Simulation summary

tetragonal intermetallic FePd9Al2 [P4/mmm]; r²SCAN; single-crystal elastic constant C11 224 GPa; single-crystal elastic constant C12 159 GPa; single-crystal elastic constant C13 166 GPa; single-crystal elastic constant C33 221 GPa; single-crystal elastic constant C44 89.5 GPa; single-crystal elastic constant C66 87.5 GPa
tetragonal Y2Ni3RhGe4 (yttrium nickel rhodium germanide) [P-4m2]; r²SCAN; formation enthalpy -0.8 eV/atom
trigonal Sn2TeS6 [P-31m]; r2SCAN+rVV10 shifted to the HSE06 gap; calculated absorption threshold measured from the band-gap energy 0.65 eV; optical absorption edge at 10 μm⁻¹ (direct transitions only) 2.09 eV; absorption coefficient at 589 nm from direct transitions 13 per μm; theoretical maximum power conversion efficiency of a 0.5 μm thick solar cell from direct absorption 13.8 %
Ta4ZnGa [P4/mcc]; r²SCAN; ⟨q_Bader⟩(Ta) 0.58 e; ⟨q_Bader⟩(Zn) -1.14 e; ⟨q_Bader⟩(Ga) -1.18 e
monoclinic Y2ZnMnO6 (yttrium zinc manganese oxide) [P21/c]; r2SCAN+U; single-crystal elastic constant C44 115 GPa; single-crystal elastic constant C55 86.9 GPa; single-crystal elastic constant C66 76.2 GPa; single-crystal elastic constant C15 1.8 GPa; single-crystal elastic constant C25 -4.7 GPa; single-crystal elastic constant C35 7.1 GPa
monoclinic Ba2Cu2Te2S [C2/m]; r2SCAN+rVV10; magnitude of the Cu quadrupole coupling constant 5.73 MHz; Cu NQR frequency ν_NQR (highest line) 3.01 MHz; electric field gradient Vzz at Te -17.4 ×10²¹ V/m²; EFG asymmetry parameter η at the Te site 0.45; electric field gradient Vzz at S 7.48 ×10²¹ V/m²; EFG asymmetry parameter η at the S site 0.05
monoclinic Fe4OF7 [Cm]; r2SCAN+U; effective density of states for holes at T = 300 K 1.5e+21 per cm³; VB1–VB2 splitting in the spin channel of the VBM 0.03 eV; absolute VBM↑–VBM↓ separation 0.41 eV
tetragonal intermetallic NiRh2Cu [P4mm]; r²SCAN; L* 89; CIE a* 0.00; CIE 1976 b* coordinate 3; CIE 1976 a,b chroma 3
Ni3RuGa4 [P4/mmm]; r²SCAN; modulus of rigidity 71.4 GPa; Young's modulus (Y) 190 GPa; Poisson ratio 0.33; theoretical density 9.33 g/cm³; bulk modulus B 186 GPa; A^U 0.87
tetragonal Ti2ON [P4/mmm]; r²SCAN; ⟨q_Bader⟩(Ti) 1.72 e; ⟨q_Bader⟩(O) -1.51 e; ⟨q_Bader⟩(N) -1.92 e
monoclinic K2PbHgO4 (potassium lead mercury oxide) [P2/m]; r2SCAN shifted to the HSE06 gap; refractive index (589 nm, nearly ⊥ ab plane) 2.12; refractive index at 589 nm for light polarized along b 2.30; principal refractive index at 589 nm (4° from a) 2.32
rhombohedral FrTlI2 (francium thallium iodide) [R-3m]; r2SCAN+rVV10 shifted to the HSE06 gap; index of refraction at 589 nm for light polarized perpendicular to the c-axis 2.08; refractive index along the c axis at 589 nm 2.05
CaAu4Zn2Ga [R-3m]; r²SCAN; (ρλ)_max (worst transport axis) 16.5 ×10⁻¹⁶ Ω m²
orthorhombic intermetallic TaRh3Zn2 [Cmmm]; r²SCAN; shortest Ta–Rh bond length 2.59 Å; shortest Rh–Zn bond length 2.60 Å
monoclinic Na2BiMoF8 (sodium bismuth molybdenum fluoride) [P2/m]; r2SCAN+U shifted to the HSE06 gap; principal index of refraction at λ = 589 nm with vibration direction 24° from c 1.65; refractive index at 589 nm for light polarized along b 1.70; principal refractive index at 589 nm (27° from a) 1.71
tetragonal Yb2CdGe2 (ytterbium cadmium germanide) [P4/mbm]; r²SCAN; Fermi-level DOS projected onto Yb 5d orbitals (per eV per Yb atom) 0.53; Fermi-level DOS projected onto Yb 4f orbitals (per eV per Yb atom) 1.08; Fermi-level DOS projected onto Cd 4d orbitals (per eV per Cd atom) 0.016; Fermi-level DOS projected onto Ge 4s orbitals (per eV per Ge atom) 0.014; Fermi-level DOS projected onto Ge 4p orbitals (per eV per Ge atom) 0.33